{"formula": "trimanganese silicide", "sg": "No. 194", "case": "on the lattice of Mn3Ge", "xc": "PBEsol", "remark": "without LO-TO splitting", "top zone-centre optical mode [cm-1]": 354}
{"formula": "Heusler Co₂MnSi", "sg": "No. 225", "case": "-1% biaxial strain in the (001) plane", "xc": "r2SCAN", "near-Fermi-level density of states (DOS, window half-width ≈ 0.2 eV) [states/eV per atom]": 0.276, "average vF [10⁵ m/s]": 5.687, "spin polarisation in the vicinity of the Fermi level [%]": 99.33, "maximum site-projected spin moment [μB]": 3.136, "energy relative to the unstrained structure [meV per atom]": 2.256, "mean biaxial stress (tension positive) [GPa]": -3.439, "experiment": "unstrained Co2MnSi (L21, Fm-3m): ordered moment = 3.6 μB (for Mn)"}
{"formula": "CrIr₁₀Ta", "sg": "No. 12", "xc": "SevenNet-0 (machine-learned potential)", "arithmetic mean of the Voigt and Reuss shear moduli [GPa]": 62.60, "E_Hill [GPa]": 176.0, "Voigt-Reuss-Hill Poisson ratio ν_VRH": 0.406, "speed of sound (longitudinal, polycrystalline) [km/s]": 4.402, "transverse elastic wave velocity in the polycrystal [km/s]": 1.754, "Debye temperature from elastic constants [K]": 241.8}
{"formula": "AuBiTe₂", "sg": "No. 166", "xc": "rev-vdW-DF2", "near-Fermi-level density of states (DOS, window half-width ≈ 0.2 eV) [states/eV per atom]": 0.401, "average vF [10⁵ m/s]": 8.152, "arithmetic mean of the Voigt and Reuss shear moduli [GPa]": 17.68, "E_Hill [GPa]": 48.25, "C11 [GPa]": 79.40, "C12 [GPa]": 47.50}
{"formula": "tantalum hemicarbide", "sg": "No. 162", "xc": "r2SCAN", "near-Fermi-level density of states (DOS, window half-width ≈ 0.4 eV) [states/eV per atom]": 0.352, "maximum zone-centre phonon frequency ω_max of the modelled cell [cm-1]": 681.6}
{"formula": "NbNi₂Si₂", "sg": "No. 69", "xc": "SevenNet-0 (machine-learned potential)", "atomic volume [Å³/atom]": 13.2}
{"formula": "Hf2TaRu", "sg": "P4/mmm", "xc": "SevenNet-l3i5 (machine-learned potential)", "lowest zone-centre optic mode frequency (negative when imaginary) [cm-1]": 75.13}
{"formula": "GeSc₃Se₂", "sg": "No. 71", "case": "-3% uniaxial strain along [100]", "xc": "PBEsol", "remark": "without LO-TO splitting", "top zone-centre optical mode [cm-1]": 273}